PBEsol run on SrRhCoSi2 [I-4m2, tetragonal], Ni(Si), 1 in every 10 substituted finished: average DOS within approximately ±0.4 eV of the Fermi level = 0.542 states/eV per atom
r²SCAN+rVV10 run on Cu6Zn5Al [C2/m, monoclinic], Pd(Cu) (next to 1 Al and 7 Zn), 1 in every 18 substituted finished: average DOS within approximately ±0.4 eV of the Fermi level = 0.226 states/eV per atom
PBEsol run on Sr2MoAlO6 [Fm-3m], neutral Al vacancy, 40-atom cell finished: average DOS within approximately ±0.4 eV of the Fermi level = 0.171 states/eV per atom, spin polarization near the Fermi level = 9.79 %, net spin magnetic moment per cell = 0.393 μ_B, highest spin moment of any atom = 0.096 μ_B
PBEsol run on IrCu2O5 [C2/c], Se substituting for O (2-fold site), 1 in 30 finished: average DOS within approximately ±0.4 eV of the Fermi level = 0.681 states/eV per atom
HSE06 run on Ba4MgAg2 [P6_3/mmc, hexagonal] finished: average DOS within approximately ±0.4 eV of the Fermi level = 0.831 states/eV per atom
LDA run on Hf2Ti3Rh [R-3m], Ru substituting for Rh, 1 in 4 finished: average DOS within approximately ±0.4 eV of the Fermi level = 1.260 states/eV per atom
PBEsol run on AuCu4 [C2/m, monoclinic] (remark: doubtful: it relaxed to a cell whose proportions differ from the given one's by over 8%) finished: average DOS within approximately ±0.4 eV of the Fermi level = 0.290 states/eV per atom
r2SCAN run on Ru2RhCo3Al6 [Pm, monoclinic] finished: average DOS within approximately ±0.4 eV of the Fermi level = 0.327 states/eV per atom
r2SCAN run on Fe4AlSi3 [P4/mmm, tetragonal], Sn(Al), 1 in every 4 substituted finished: average DOS within approximately ±0.4 eV of the Fermi level = 0.256 states/eV per atom
PBEsol run on Cr2B (dichromium boride) [Fddd, orthorhombic] finished: average DOS within approximately ±0.4 eV of the Fermi level = 0.814 states/eV per atom
r2SCAN run on TiS [P63/mmc] finished: average DOS within approximately ±0.4 eV of the Fermi level = 0.612 states/eV per atom
rev-vdW-DF2 run on Au5Ag6Cu [Immm, orthorhombic] finished: average DOS within approximately ±0.4 eV of the Fermi level = 0.268 states/eV per atom
r2SCAN run on TaRuCoZn [F-43m, cubic] finished: average DOS within approximately ±0.4 eV of the Fermi level = 0.222 states/eV per atom
r2SCAN run on Ta2RhAl3 [P6_3/mmc, hexagonal], Hf(Ta), 1 in every 12 substituted finished: average DOS within approximately ±0.4 eV of the Fermi level = 0.579 states/eV per atom
PBEsol run on Ti2Ir9Ni [P4/mmm, tetragonal], N(i)⁰, 48-atom supercell finished: average DOS within approximately ±0.4 eV of the Fermi level = 0.902 states/eV per atom
r²SCAN+SOC run on Ti3WMo2B4 [Amm2, orthorhombic], H(i)⁰, 30-atom supercell finished: average DOS within approximately ±0.4 eV of the Fermi level = 0.308 states/eV per atom
r²SCAN+D3(BJ) run on Ba3Ru2O7 [I4/mmm, tetragonal], Cl(O) (site 2 of 3), 14.3% Cl doping finished: average DOS within approximately ±0.4 eV of the Fermi level = 0.341 states/eV per atom, spin polarization near the Fermi level = -51.72 %, net spin magnetic moment per cell = 3.253 μ_B, highest spin moment of any atom = 1.321 μ_B
rev-vdW-DF2 run on Hf10VSnSb4 [C2, monoclinic], P(Sb), 1 in every 8 substituted finished: average DOS within approximately ±0.4 eV of the Fermi level = 0.807 states/eV per atom
r2SCAN run on Sn7SiGe8 [Cm, monoclinic], V(Ge)⁰ (site 8 of 8), 48-atom supercell (remark: doubtful: a label or description may not fit the structure that was computed) finished: average DOS within approximately ±0.4 eV of the Fermi level = 0.148 states/eV per atom
PBEsol run on SrSc2In3 [P4/mmm, tetragonal], Pb(In) (14-fold site), 1 in every 12 substituted finished: average DOS within approximately ±0.4 eV of the Fermi level = 0.756 states/eV per atom
PBEsol run on Y4RuIr2 [R-3m, rhombohedral] finished: average DOS within approximately ±0.4 eV of the Fermi level = 0.525 states/eV per atom
WC run on MgCu3O4 [Pm-3m, cubic] finished: average DOS within approximately ±0.4 eV of the Fermi level = 0.530 states/eV per atom
LDA run on CsUCuS3 [Cmcm] finished: average DOS within approximately ±0.4 eV of the Fermi level = 1.049 states/eV per atom, spin polarization near the Fermi level = 95.37 %, highest spin moment of any atom = 1.752 μ_B
HSE06 run on Ta4MoCr [P4/mmm, tetragonal], Ta(Mo)⁰, 24-atom supercell finished: average DOS within approximately ±0.4 eV of the Fermi level = 0.875 states/eV per atom
AM05 run on In2Te [P-3m1, trigonal], Bi(Te), 1 in every 9 substituted (remark: doubtful) finished: average DOS within approximately ±0.4 eV of the Fermi level = 0.286 states/eV per atom
HSEsol run on Ag12InSn3 [P4/mmm] finished: average DOS within approximately ±0.4 eV of the Fermi level = 0.279 states/eV per atom
PBEsol run on MgLa2Ge2 [P4/mbm, tetragonal], V(Mg)⁰, 30-atom supercell finished: average DOS within approximately ±0.4 eV of the Fermi level = 0.513 states/eV per atom
M06-SX run on ε-tantalum nitride [P-62m, hexagonal] finished: average DOS within approximately ±0.4 eV of the Fermi level = 0.059 states/eV per atom
r2SCAN run on Ru2CoNi2Al5 [P4/mmm, tetragonal], Al(Ni)⁰, 40-atom supercell finished: average DOS within approximately ±0.4 eV of the Fermi level = 0.407 states/eV per atom, spin polarization near the Fermi level = 8.83 %, highest spin moment of any atom = 0.817 μ_B
vdW-DF2 run on Ni2Au2In [C2/c, monoclinic] finished: average DOS within approximately ±0.4 eV of the Fermi level = 0.618 states/eV per atom
AM05 run on Zr2In3 [P4/m] finished: average DOS within approximately ±0.4 eV of the Fermi level = 0.510 states/eV per atom
r2SCAN run on Nb4Cu3 [Cmmm, orthorhombic], Ta(Nb) (15-fold site), 1 in every 16 substituted finished: average DOS within approximately ±0.4 eV of the Fermi level = 0.841 states/eV per atom